Relaxed structures from a DFT study of interstitial H in amorphous In-Ti oxide (In:Ti = 5:1)

They can include metastable forms and reference structures, such as a clean host or a free molecule. Learned potentials proposed many of the starting structures, and made any amorphous part.

A periodic cell (HIn50O95Ti10, charge -1), relaxed in r2SCAN:
156
Lattice="12.5954 0 0 0 12.5954 0 0 0 12.5954" pbc="T T T"
O 9.941 0.165 0.162
In 4.502 11.025 0.2
In 1.316 9.389 0.269
In 10.08 10.569 0.312
In 7.763 0.127 0.439
O 12.521 0.935 0.425
In 1.581 2.219 0.464
O 7.803 7.399 0.533
O 2.279 11.325 0.525
O 5.663 0.282 0.582
O 3.638 2.197 0.588
O 0.694 7.42 0.606
O 8.004 10.645 0.594
In 4.605 7.25 0.652
In 11.075 7.458 0.692
O 7.836 3.218 0.947
O 10.47 5.431 0.879
In 7.881 5.358 1.069
In 5.044 3.556 1.314
O 5.699 5.522 1.568
O 2.879 8.419 1.602
O 9.916 8.767 1.831
In 7.639 9.012 1.827
In 11.207 0.679 2.014
O 0.7 5.54 2.031
In 11.586 4.263 2.237
O 0.825 3.031 2.268
O 5.707 8.14 2.304
O 0.563 9.757 2.262
O 4.742 10.935 2.254
O 10.527 11.313 2.438
O 7.948 0.564 2.543
Ti 1.321 7.408 2.518
In 5.146 0.425 2.628
In 1.728 11.533 2.588
O 10.407 2.495 2.704
In 8.071 2.662 2.921
O 3.531 3.568 2.877
Ti 2.065 4.614 2.944
O 5.905 2.504 3.009
O 2.998 0.587 3.094
O 7.86 5.201 3.135
O 2.821 6.293 3.097
O 12.177 7.441 3.341
In 4.016 9.275 3.266
O 0.266 0.303 3.386
In 11.307 9.445 3.384
In 6.063 6.485 3.593
O 7.707 9.966 3.669
In 8.928 11.754 3.727
In 1.589 1.962 3.914
O 11.015 4.712 4.216
O 1.972 8.293 4.187
O 2.687 10.724 4.31
O 1.488 4.269 4.575
O 5.365 0.271 4.681
In 4.751 3.187 4.695
O 7.681 7.407 4.715
In 8.934 5.503 4.848
O 10.475 0.487 4.858
O 8.523 3.246 4.898
O 4.957 5.289 4.852
O 4.682 8.183 4.896
O 12.418 10.713 4.873
In 10.663 2.695 5.005
O 9.937 9.39 5.034
In 12.223 6.271 5.314
In 3.289 6.539 5.271
Ti 8.081 9.069 5.318
Ti 1.299 9.504 5.346
In 3.374 12.51 5.359
Ti 12.335 12.502 5.354
O 0.041 2.099 5.463
O 3.064 2.143 5.459
H 1.515 6.359 5.644
O 8.359 11.604 5.66
O 10.269 6.479 6.04
O 12.524 8.382 6.02
O 1.406 12.549 6.115
In 6.427 12.004 6.229
O 6.618 9.834 6.476
O 5.628 2.885 6.58
In 1.397 3.498 6.573
O 2.383 9.621 6.766
In 7.681 3.015 6.94
O 7.783 5.231 6.877
In 4.605 9.083 6.89
O 4.492 11.606 6.927
In 9.562 0.167 6.955
O 9.838 2.393 6.991
O 12.515 4.921 7
In 10.828 9.12 7.02
O 3.732 7.171 7.21
O 8.719 8.36 7.193
O 11.658 12.415 7.201
O 7.516 0.869 7.37
O 2.996 4.669 7.359
In 9.43 6.37 7.93
O 9.6 10.735 7.958
O 2.052 2.2 8.129
In 4.264 3.114 8.135
Ti 6.577 6.104 8.128
In 0.73 0.557 8.24
O 6.035 7.854 8.221
Ti 2.757 6.291 8.481
In 7.701 9.682 8.482
O 1.348 7.484 8.569
O 10.997 7.582 8.59
O 5.531 4.861 8.848
In 12.384 5.962 8.807
In 1.689 9.586 8.764
O 12.068 9.973 8.756
O 4.059 9.649 8.944
O 2.137 11.767 8.933
In 10.19 2.74 9.006
O 6.714 11.538 9.027
In 4.355 11.747 8.994
O 10.468 4.875 9.139
O 5.291 1.261 9.227
O 7.931 2.705 9.15
O 9.817 0.479 9.299
Ti 7.113 0.773 9.297
O 7.875 6.364 9.367
Ti 10.757 11.409 9.38
O 12.197 2.142 9.455
O 1.524 5.132 9.691
O 3.702 6.747 9.937
In 1.461 3.074 10.035
O 3.625 3.322 10.145
In 5.114 8.354 10.206
O 12.261 12.19 10.312
In 11.317 8.627 10.39
O 7.344 8.816 10.402
O 9.994 10.444 10.671
In 4.677 5.029 10.883
O 1.565 9.766 10.859
O 12.105 6.454 10.993
O 4.058 12.084 11.029
O 7.466 0.987 11.118
O 2.039 1.339 11.142
In 1.727 11.889 11.062
O 10.05 2.955 11.202
Ti 7.853 7.245 11.21
In 11.262 1.184 11.339
In 4.386 1.62 11.318
In 10.401 5.13 11.291
In 7.809 3.11 11.353
O 5.918 6.686 11.426
O 9.751 7.446 11.371
O 8.29 5.175 11.594
O 5.722 3.38 11.809
In 1.339 5.773 11.892
O 0.688 3.786 11.971
O 4.695 9.09 12.112
O 11.71 9.342 12.352
O 3.34 5.647 12.51

A periodic cell (HIn50O95Ti10, charge -1), relaxed in HSE06:
156
Lattice="12.5954 0 0 0 12.5954 0 0 0 12.5954" pbc="T T T"
O 9.963 0.135 0.155
In 4.47 11.004 0.18
In 1.301 9.379 0.269
In 10.102 10.558 0.318
In 7.773 0.079 0.429
O 12.501 1.022 0.45
In 1.613 2.229 0.483
O 7.792 7.411 0.508
O 2.246 11.323 0.511
O 5.691 0.203 0.623
O 3.676 2.179 0.578
In 4.602 7.26 0.647
O 0.685 7.404 0.629
O 8.036 10.615 0.599
In 11.079 7.445 0.685
O 10.525 5.422 0.868
O 7.747 3.252 0.984
In 7.823 5.384 1.072
In 5.126 3.511 1.306
O 5.679 5.518 1.552
O 2.861 8.404 1.605
O 9.937 8.758 1.823
In 7.662 8.997 1.832
In 11.192 0.677 2.017
O 0.702 5.552 2.122
O 0.549 9.784 2.246
O 4.621 10.918 2.229
O 0.875 3.053 2.289
In 11.606 4.268 2.258
O 5.711 8.14 2.303
O 8.066 0.56 2.505
Ti 1.313 7.397 2.532
O 10.532 11.31 2.451
In 5.071 0.396 2.613
In 1.724 11.532 2.585
O 10.426 2.504 2.7
O 3.593 3.623 2.819
In 8.077 2.619 2.915
O 5.91 2.449 3.036
Ti 2.104 4.603 2.954
O 2.963 0.597 3.06
O 7.855 5.301 3.134
O 2.815 6.303 3.098
In 3.981 9.265 3.267
O 0.254 0.308 3.394
O 12.181 7.472 3.358
In 11.311 9.45 3.385
In 6.059 6.508 3.6
O 7.73 9.942 3.678
In 8.932 11.732 3.734
In 1.587 1.951 3.947
O 11.02 4.71 4.228
O 1.966 8.305 4.198
O 2.66 10.733 4.318
O 5.361 0.126 4.629
O 1.623 4.21 4.591
In 4.743 3.215 4.676
O 4.944 5.311 4.839
In 8.925 5.488 4.85
O 7.657 7.423 4.774
O 10.488 0.494 4.873
O 8.524 3.252 4.869
O 4.671 8.202 4.896
O 12.422 10.718 4.89
In 10.66 2.693 5.002
O 9.936 9.379 5.043
In 3.27 6.555 5.238
In 12.191 6.316 5.318
Ti 8.09 9.059 5.341
Ti 12.335 12.504 5.339
O 3.123 2.098 5.428
Ti 1.299 9.514 5.363
In 3.383 12.492 5.367
O 0.038 2.135 5.468
H 1.467 6.321 5.543
O 8.363 11.63 5.66
O 10.241 6.472 6.036
O 12.525 8.405 6.047
O 1.401 12.585 6.085
In 6.43 11.998 6.226
O 6.625 9.837 6.523
O 5.633 2.902 6.561
In 1.375 3.541 6.585
O 2.355 9.672 6.784
In 7.682 2.995 6.939
O 7.802 5.201 6.887
In 4.62 9.038 6.898
In 9.573 0.173 6.965
O 9.824 2.399 6.991
O 12.524 4.973 7.004
In 10.83 9.14 7.031
O 4.507 11.676 6.958
O 3.58 7.218 7.164
O 8.729 8.389 7.216
O 11.678 12.435 7.192
O 7.511 0.859 7.385
O 2.995 4.68 7.371
In 9.431 6.378 7.929
O 9.626 10.759 7.961
O 2.022 2.228 8.111
In 4.27 3.135 8.117
In 0.75 0.57 8.206
Ti 6.601 6.037 8.15
O 5.973 7.715 8.163
Ti 2.72 6.298 8.471
In 7.747 9.745 8.493
O 1.325 7.497 8.645
O 10.988 7.586 8.588
In 12.366 5.973 8.822
In 1.667 9.59 8.777
O 12.056 9.977 8.784
O 5.565 4.797 8.865
O 4.11 9.644 8.923
O 2.127 11.777 8.941
In 10.192 2.734 9.012
In 4.36 11.737 9.005
O 10.468 4.871 9.144
O 6.738 11.559 9.068
O 5.304 1.268 9.244
O 7.942 2.687 9.158
O 9.85 0.477 9.294
Ti 7.105 0.787 9.312
O 7.897 6.343 9.374
Ti 10.777 11.418 9.406
O 12.196 2.137 9.478
O 1.503 5.131 9.676
O 3.733 6.718 9.864
In 1.457 3.074 10.039
O 3.614 3.323 10.12
In 5.121 8.327 10.182
O 7.328 8.785 10.34
In 11.274 8.619 10.385
O 12.248 12.18 10.361
O 9.989 10.444 10.663
In 4.671 5.024 10.873
O 1.603 9.778 10.869
O 12.086 6.446 11.002
O 4.06 12.096 11.027
O 7.476 0.992 11.135
In 1.721 11.895 11.06
O 2.036 1.344 11.154
O 10.041 2.955 11.207
Ti 7.843 7.237 11.19
In 4.353 1.636 11.286
In 10.383 5.128 11.295
In 11.268 1.196 11.354
In 7.803 3.108 11.361
O 5.927 6.677 11.399
O 9.728 7.434 11.358
O 8.287 5.167 11.62
O 5.715 3.378 11.785
In 1.335 5.793 11.861
O 0.766 3.801 11.983
O 4.7 9.077 12.087
O 11.703 9.317 12.33
O 3.333 5.72 12.442

A periodic cell (HIn50O95Ti10, charge +1), relaxed in r2SCAN:
156
Lattice="12.5954 0 0 0 12.5954 0 0 0 12.5954" pbc="T T T"
O 9.912 0.161 0.192
In 4.464 11 0.184
In 1.268 9.427 0.267
In 10.029 10.575 0.274
In 7.72 0.132 0.411
O 5.607 0.3 0.537
O 12.47 1.068 0.53
O 7.754 7.37 0.503
In 1.552 2.288 0.552
O 0.679 7.451 0.594
O 7.96 10.651 0.603
O 2.244 11.348 0.557
O 3.595 2.204 0.676
In 4.555 7.235 0.655
In 11.047 7.449 0.662
O 7.897 3.186 0.911
O 10.445 5.421 0.862
In 7.925 5.324 1.026
In 5.004 3.562 1.348
O 5.719 5.499 1.526
O 2.845 8.53 1.633
O 9.865 8.757 1.783
In 7.616 8.989 1.796
O 0.714 5.568 2.04
In 11.15 0.655 2.064
In 11.579 4.268 2.22
O 4.817 10.939 2.235
O 5.695 8.098 2.302
O 0.558 9.666 2.343
O 0.881 3.127 2.448
O 7.834 0.545 2.533
Ti 1.317 7.455 2.493
O 10.478 11.284 2.454
In 5.222 0.417 2.629
In 1.73 11.479 2.592
O 10.397 2.5 2.708
O 2.961 6.345 2.816
In 8.077 2.662 2.897
O 5.899 2.513 3.01
O 3.505 3.629 2.962
Ti 2.091 4.729 3.002
O 7.906 5.141 3.096
O 3.039 0.494 3.186
In 4.111 9.283 3.238
O 12.114 7.426 3.299
O 0.271 0.253 3.37
In 11.224 9.399 3.352
In 6.145 6.404 3.504
O 7.661 9.892 3.684
In 8.816 11.693 3.659
In 1.614 1.864 3.951
O 11.029 4.711 4.196
O 1.895 7.986 4.337
O 2.651 10.557 4.281
O 5.366 0.257 4.707
In 4.796 3.185 4.72
O 7.679 7.33 4.718
O 10.555 0.502 4.81
O 1.662 5.067 4.768
O 5.039 5.301 4.843
O 8.531 3.206 4.888
In 8.921 5.441 4.859
O 4.67 8.236 4.938
O 12.367 10.644 4.908
In 10.687 2.698 4.989
O 9.913 9.315 5.037
In 3.359 6.503 5.083
In 12.178 6.283 5.231
Ti 8.072 8.984 5.336
Ti 1.233 9.426 5.306
In 3.401 12.372 5.305
Ti 12.3 12.431 5.29
O 0.117 2.343 5.435
O 3.015 2.344 5.442
O 8.383 11.67 5.615
O 1.445 0.055 5.954
O 12.501 8.283 6.034
O 10.251 6.391 6.068
In 6.447 11.983 6.25
In 1.524 3.654 6.504
O 6.676 9.825 6.537
O 5.632 2.865 6.596
O 2.178 9.669 6.788
In 9.596 0.169 6.945
In 7.697 2.966 6.925
O 7.781 5.154 6.866
H 2.412 8.011 6.943
In 4.674 9.073 6.886
O 4.484 11.502 6.904
O 9.873 2.372 6.975
O 0.216 5.233 6.982
O 3.105 7.318 6.994
In 10.819 9.118 7.02
O 11.727 12.446 7.145
O 8.695 8.361 7.21
O 7.526 0.844 7.372
O 3.147 4.759 7.428
In 9.375 6.371 7.928
O 9.654 10.764 7.912
O 5.72 7.528 8.023
In 0.821 0.659 8.056
O 2.081 2.317 8.102
Ti 6.544 5.932 8.125
In 4.285 3.068 8.191
In 7.818 9.789 8.521
Ti 2.594 6.197 8.579
O 10.923 7.615 8.602
In 12.309 6.033 8.827
O 1.294 7.547 8.79
In 1.609 9.654 8.831
O 12.036 10.001 8.79
O 4.035 9.606 8.886
O 2.1 11.837 8.916
In 10.216 2.7 8.999
O 5.638 4.647 8.956
O 6.683 11.545 9.013
In 4.341 11.723 8.989
O 7.947 2.666 9.14
O 10.481 4.857 9.098
O 5.256 1.243 9.224
O 9.841 0.471 9.258
Ti 7.082 0.789 9.286
O 7.826 6.372 9.337
Ti 10.773 11.434 9.441
O 12.23 2.066 9.453
O 1.445 5.111 9.698
O 3.74 6.647 9.821
In 1.443 3.043 10.072
O 3.585 3.293 10.202
In 5.078 8.31 10.164
O 7.236 8.778 10.282
In 11.233 8.643 10.394
O 12.164 12.108 10.533
O 9.874 10.415 10.627
In 4.688 4.974 10.902
O 1.624 9.843 10.895
O 12.047 6.451 11.027
O 4.012 12.07 11.019
O 7.461 0.972 11.098
In 1.692 11.945 11.07
O 2.007 1.364 11.24
O 10.05 2.945 11.175
Ti 7.802 7.223 11.173
In 7.786 3.092 11.328
In 10.381 5.101 11.269
In 11.263 1.213 11.412
In 4.359 1.592 11.399
O 5.881 6.672 11.399
O 9.684 7.462 11.356
O 8.27 5.164 11.54
O 5.704 3.331 11.858
In 1.289 5.784 11.934
O 0.643 3.804 12.014
O 4.65 9.058 12.086
O 11.678 9.362 12.342
O 3.312 5.677 12.449

A periodic cell (HIn50O95Ti10, charge +1), relaxed in HSE06:
156
Lattice="12.5954 0 0 0 12.5954 0 0 0 12.5954" pbc="T T T"
O 9.93 0.138 0.186
In 4.428 10.992 0.176
In 1.243 9.421 0.258
In 10.047 10.573 0.275
In 7.718 0.101 0.407
O 7.759 7.36 0.487
O 5.617 0.25 0.569
O 12.451 1.143 0.557
In 1.576 2.297 0.58
In 4.556 7.239 0.647
O 0.663 7.443 0.603
In 11.044 7.431 0.643
O 7.992 10.635 0.632
O 2.206 11.346 0.551
O 3.622 2.177 0.691
O 7.839 3.201 0.936
O 10.482 5.403 0.857
In 7.909 5.325 1.026
In 5.059 3.537 1.34
O 5.721 5.498 1.51
O 2.824 8.519 1.62
O 9.884 8.739 1.774
In 7.637 8.96 1.789
In 11.132 0.655 2.066
O 0.729 5.557 2.056
In 11.599 4.266 2.242
O 4.707 10.94 2.225
O 5.693 8.094 2.297
O 0.533 9.675 2.318
O 7.925 0.551 2.494
O 0.926 3.124 2.494
Ti 1.309 7.441 2.491
O 10.478 11.279 2.467
In 5.119 0.42 2.615
In 1.702 11.474 2.584
O 10.41 2.503 2.716
O 2.925 6.369 2.825
In 8.079 2.633 2.901
O 3.568 3.736 2.902
O 5.888 2.477 3.036
Ti 2.099 4.726 3.027
O 7.903 5.174 3.094
O 2.997 0.49 3.213
In 4.079 9.265 3.216
O 12.126 7.423 3.314
In 11.221 9.383 3.345
O 0.251 0.243 3.37
In 6.144 6.403 3.484
In 8.783 11.645 3.62
O 7.671 9.848 3.684
In 1.58 1.833 4.027
O 11.022 4.708 4.199
O 1.874 7.997 4.34
O 2.601 10.526 4.264
O 5.329 0.143 4.668
In 4.783 3.254 4.704
O 7.662 7.315 4.744
O 10.611 0.518 4.837
O 1.667 5.119 4.774
O 5.026 5.355 4.837
O 8.53 3.204 4.88
In 8.906 5.415 4.862
O 4.644 8.288 4.942
O 12.363 10.636 4.915
In 10.688 2.701 5
O 9.902 9.305 5.033
In 3.346 6.551 5.082
In 12.155 6.286 5.235
Ti 8.087 8.942 5.343
Ti 1.199 9.401 5.322
In 3.394 12.237 5.286
Ti 12.29 12.411 5.283
O 2.985 2.508 5.401
O 0.105 2.403 5.474
O 8.387 11.79 5.565
O 1.47 0.121 5.893
O 12.462 8.283 6.035
O 10.226 6.362 6.064
In 6.456 11.99 6.226
In 1.523 3.715 6.505
O 6.729 9.843 6.532
O 5.622 2.873 6.576
O 2.111 9.676 6.803
In 7.685 2.942 6.935
O 7.778 5.127 6.887
In 4.747 9.055 6.896
O 4.508 11.484 6.912
In 9.612 0.174 6.952
O 9.851 2.364 6.982
O 0.211 5.272 6.989
O 3.12 7.353 7.003
H 2.454 8.071 6.964
In 10.804 9.114 7.028
O 11.769 12.442 7.138
O 8.707 8.36 7.221
O 7.505 0.828 7.397
O 3.145 4.793 7.452
In 9.389 6.351 7.93
O 9.667 10.772 7.899
In 0.855 0.688 8.01
O 5.758 7.5 7.997
O 2.08 2.35 8.092
Ti 6.56 5.914 8.136
In 4.279 3.092 8.174
In 7.842 9.807 8.529
Ti 2.602 6.224 8.581
O 10.925 7.602 8.601
In 12.32 6.036 8.845
O 1.303 7.556 8.807
In 1.578 9.66 8.844
O 12.018 9.992 8.816
O 4.086 9.6 8.872
O 2.095 11.849 8.908
In 10.224 2.686 9.004
O 5.641 4.643 8.953
In 4.345 11.71 8.993
O 10.496 4.843 9.103
O 6.697 11.541 9.051
O 9.883 0.46 9.234
O 5.254 1.232 9.225
O 7.947 2.639 9.151
Ti 7.059 0.782 9.296
O 7.846 6.347 9.338
O 12.244 2.065 9.467
Ti 10.791 11.434 9.453
O 1.461 5.124 9.699
O 3.769 6.657 9.791
In 1.451 3.05 10.077
O 3.592 3.29 10.188
In 5.092 8.311 10.17
O 7.252 8.75 10.262
In 11.178 8.633 10.386
O 9.868 10.421 10.612
O 12.15 12.099 10.571
In 4.683 4.976 10.892
O 1.654 9.863 10.9
O 12.039 6.426 11.034
O 4.01 12.08 11.018
O 7.459 0.966 11.11
In 1.689 11.958 11.06
O 10.051 2.932 11.174
Ti 7.797 7.202 11.157
O 2.008 1.37 11.258
In 7.783 3.078 11.336
In 10.375 5.085 11.269
O 9.673 7.437 11.348
In 11.28 1.219 11.427
In 4.334 1.601 11.387
O 5.897 6.665 11.379
O 8.276 5.143 11.553
O 5.694 3.328 11.844
In 1.291 5.791 11.931
O 0.719 3.808 12.023
O 4.674 9.059 12.086
O 11.661 9.34 12.314
O 3.317 5.732 12.401

A periodic cell (HIn50O95Ti10, charge +1), relaxed in r2SCAN:
156
Lattice="12.5954 0 0 0 12.5954 0 0 0 12.5954" pbc="T T T"
O 9.937 0.161 0.185
In 1.266 9.437 0.234
In 4.457 10.976 0.156
In 10.047 10.58 0.273
In 7.733 0.135 0.417
O 5.624 0.283 0.522
O 7.734 7.373 0.469
O 2.221 11.352 0.537
O 12.5 1.012 0.579
In 1.588 2.231 0.615
In 4.573 7.229 0.637
In 11.043 7.433 0.557
O 0.671 7.476 0.59
O 7.982 10.655 0.614
O 3.644 2.145 0.736
O 7.814 3.211 0.927
O 10.407 5.414 0.895
In 7.938 5.348 1.047
In 5.062 3.574 1.327
O 5.731 5.527 1.537
O 2.841 8.534 1.608
O 9.889 8.717 1.748
In 7.633 8.974 1.774
O 0.752 5.516 1.919
In 11.103 0.649 2.071
In 11.591 4.285 2.244
O 4.747 10.959 2.204
O 5.698 8.118 2.285
O 0.528 9.666 2.303
O 7.968 0.577 2.503
O 0.896 3.101 2.502
Ti 1.329 7.456 2.475
O 10.481 11.252 2.457
In 5.061 0.463 2.569
In 1.673 11.474 2.574
O 10.409 2.517 2.717
O 2.918 6.354 2.814
In 8.068 2.669 2.904
O 3.556 3.718 2.912
O 5.886 2.489 3.019
Ti 2.088 4.705 3.004
O 7.905 5.172 3.118
O 2.945 0.512 3.177
In 4.094 9.288 3.218
O 12.172 7.39 3.345
In 11.227 9.348 3.333
O 0.2 0.228 3.403
In 6.131 6.44 3.527
In 8.8 11.663 3.636
O 7.668 9.859 3.666
In 1.524 1.823 4.048
O 11.056 4.726 4.219
O 2.62 10.554 4.244
O 1.924 8.015 4.317
O 5.315 0.168 4.628
In 4.784 3.229 4.708
O 10.537 0.485 4.837
O 1.628 5.089 4.764
O 7.684 7.33 4.752
O 8.534 3.216 4.884
O 5.018 5.333 4.859
In 8.948 5.46 4.871
O 4.686 8.242 4.91
O 12.374 10.579 4.931
In 10.67 2.699 4.994
O 9.92 9.272 5.031
In 3.333 6.55 5.113
In 12.245 6.288 5.286
Ti 8.057 8.994 5.343
In 3.368 12.297 5.293
Ti 12.258 12.348 5.293
O 2.994 2.42 5.411
Ti 1.267 9.379 5.366
O 0.084 2.453 5.52
O 8.361 11.61 5.595
O 1.408 0.129 5.893
O 10.319 6.312 6.13
O 12.546 8.275 6.128
In 6.42 11.974 6.2
In 1.552 3.682 6.512
O 6.629 9.804 6.543
O 5.638 2.83 6.565
O 2.245 9.856 6.759
In 9.564 0.154 6.915
In 7.694 2.96 6.917
O 7.791 5.153 6.862
In 4.56 9.007 6.893
O 4.485 11.587 6.923
O 9.858 2.363 6.976
O 3.07 7.337 7.01
In 10.815 9.11 7.018
O 0.525 5.463 7.113
O 8.715 8.346 7.215
O 11.713 12.423 7.163
O 7.509 0.825 7.347
O 3.242 4.686 7.417
O 9.631 10.754 7.899
In 0.787 0.716 8.032
In 9.385 6.366 7.955
O 5.74 7.531 8.02
O 2.073 2.338 8.105
Ti 6.542 5.922 8.111
In 4.331 2.998 8.2
Ti 2.632 6.169 8.341
In 7.776 9.774 8.49
O 10.971 7.581 8.619
In 1.611 9.806 8.737
O 12.02 10.031 8.748
O 5.652 4.623 8.939
O 4.025 9.635 8.887
O 2.098 11.926 8.908
In 10.188 2.668 9.009
In 12.296 5.968 8.955
O 6.701 11.541 9.049
In 4.373 11.742 8.994
O 7.942 2.671 9.133
O 10.477 4.825 9.116
O 1.256 7.681 9.061
O 9.766 0.471 9.215
O 5.29 1.238 9.24
Ti 7.127 0.767 9.287
O 7.823 6.352 9.334
Ti 10.748 11.476 9.406
O 12.219 2.091 9.463
O 1.464 5.146 9.741
O 3.698 6.627 9.687
H 1.562 7.693 9.979
In 1.452 3.065 10.087
In 5.045 8.279 10.123
O 3.588 3.261 10.192
In 11.178 8.716 10.346
O 7.213 8.768 10.262
O 12.151 12.138 10.498
O 9.861 10.464 10.61
In 4.624 4.991 10.842
O 1.618 9.849 10.842
O 4.002 12.072 11.015
O 7.477 0.981 11.106
O 12.007 6.363 11.148
Ti 7.789 7.225 11.145
In 1.685 11.961 11.06
O 10.029 2.904 11.197
O 2.011 1.375 11.268
In 7.742 3.103 11.325
In 10.36 5.023 11.31
O 9.663 7.501 11.31
In 4.365 1.585 11.413
O 5.848 6.66 11.36
In 11.322 1.236 11.452
O 8.267 5.159 11.55
O 5.671 3.353 11.833
O 4.625 9.04 12.049
O 0.627 3.712 12.056
In 1.256 5.689 12.081
O 11.68 9.372 12.285
O 3.313 5.681 12.429

A periodic cell (HIn50O95Ti10, charge +1), relaxed in HSE06:
156
Lattice="12.5954 0 0 0 12.5954 0 0 0 12.5954" pbc="T T T"
O 9.945 0.138 0.183
In 1.24 9.433 0.231
In 4.427 10.972 0.152
In 10.06 10.577 0.279
In 7.726 0.101 0.409
O 7.742 7.369 0.458
O 2.187 11.347 0.532
O 5.629 0.243 0.558
O 12.471 1.085 0.581
In 1.594 2.244 0.615
In 4.574 7.236 0.633
In 11.037 7.422 0.56
O 0.652 7.472 0.604
O 8.006 10.636 0.632
O 3.649 2.143 0.732
O 10.439 5.403 0.887
O 7.785 3.226 0.955
In 7.915 5.349 1.047
In 5.09 3.552 1.333
O 5.724 5.52 1.524
O 2.82 8.525 1.605
O 9.904 8.711 1.749
In 7.648 8.954 1.774
O 0.751 5.519 1.947
In 11.101 0.648 2.07
O 4.664 10.948 2.194
In 11.597 4.284 2.262
O 5.698 8.113 2.284
O 0.512 9.675 2.29
O 8.018 0.569 2.477
O 0.921 3.107 2.514
Ti 1.319 7.453 2.482
O 10.479 11.255 2.47
In 5.02 0.443 2.575
In 1.668 11.466 2.576
O 10.42 2.512 2.724
O 2.89 6.369 2.818
In 8.067 2.635 2.906
O 3.576 3.77 2.877
O 5.876 2.465 3.039
Ti 2.091 4.71 3.014
O 7.904 5.229 3.116
O 2.933 0.5 3.196
In 4.068 9.273 3.207
In 11.227 9.347 3.337
O 0.201 0.224 3.396
O 12.173 7.398 3.356
In 6.129 6.442 3.516
In 8.78 11.632 3.615
O 7.681 9.829 3.67
In 1.522 1.815 4.065
O 11.045 4.723 4.221
O 2.593 10.534 4.243
O 1.904 8.023 4.32
O 5.298 0.084 4.609
In 4.774 3.27 4.699
O 1.633 5.116 4.76
O 5 5.363 4.836
O 7.663 7.329 4.788
O 10.583 0.499 4.861
O 8.534 3.218 4.87
In 8.934 5.441 4.873
O 4.661 8.27 4.911
O 12.379 10.586 4.936
In 10.677 2.699 4.998
O 9.91 9.274 5.034
In 3.317 6.572 5.107
In 12.221 6.293 5.284
In 3.365 12.226 5.292
Ti 12.268 12.348 5.288
O 2.977 2.512 5.376
Ti 8.065 8.968 5.353
Ti 1.249 9.373 5.378
O 0.087 2.482 5.517
O 8.358 11.701 5.565
O 1.425 0.158 5.866
O 10.292 6.303 6.118
O 12.518 8.283 6.121
In 6.422 11.979 6.197
In 1.549 3.711 6.506
O 6.655 9.814 6.546
O 5.633 2.847 6.554
O 2.198 9.858 6.772
In 9.579 0.162 6.919
In 7.688 2.943 6.92
O 7.789 5.132 6.882
In 4.601 8.96 6.905
O 4.495 11.625 6.941
O 9.842 2.362 6.977
O 3.084 7.331 7.01
In 10.807 9.114 7.023
O 0.482 5.458 7.091
O 8.726 8.358 7.228
O 11.747 12.427 7.154
O 7.501 0.817 7.373
O 3.234 4.698 7.436
O 9.639 10.77 7.893
In 0.809 0.729 8.014
In 9.396 6.362 7.952
O 5.767 7.493 8.008
O 2.07 2.353 8.093
Ti 6.56 5.901 8.131
In 4.33 3.016 8.193
Ti 2.652 6.179 8.356
In 7.79 9.798 8.496
O 10.977 7.574 8.619
In 1.583 9.814 8.746
O 12.005 10.022 8.767
O 5.657 4.619 8.946
In 12.304 5.965 8.947
O 4.08 9.628 8.871
O 2.09 11.924 8.912
In 10.197 2.666 9.008
In 4.377 11.73 9.001
O 7.947 2.649 9.144
O 10.488 4.821 9.115
O 1.281 7.684 9.056
O 6.71 11.55 9.075
O 9.822 0.469 9.209
O 5.289 1.243 9.245
Ti 7.101 0.776 9.295
O 7.848 6.333 9.338
Ti 10.764 11.472 9.415
O 12.23 2.091 9.47
O 1.474 5.151 9.706
O 3.727 6.63 9.675
H 1.567 7.7 9.975
In 1.46 3.071 10.081
In 5.061 8.279 10.13
O 3.594 3.265 10.184
O 7.235 8.744 10.245
In 11.131 8.703 10.343
O 12.143 12.128 10.523
O 9.862 10.465 10.599
In 4.629 4.99 10.847
O 1.634 9.858 10.848
O 4.005 12.082 11.016
O 7.476 0.979 11.116
O 12.015 6.342 11.136
Ti 7.786 7.209 11.136
In 1.681 11.967 11.056
O 10.034 2.905 11.192
O 2.011 1.375 11.27
In 7.745 3.091 11.338
In 10.354 5.027 11.304
O 5.867 6.657 11.345
O 9.661 7.466 11.309
In 11.311 1.23 11.448
In 4.34 1.597 11.405
O 8.269 5.141 11.565
O 5.668 3.346 11.835
O 0.703 3.734 12.044
O 4.647 9.042 12.05
In 1.258 5.709 12.081
O 11.661 9.351 12.268
O 3.31 5.741 12.387
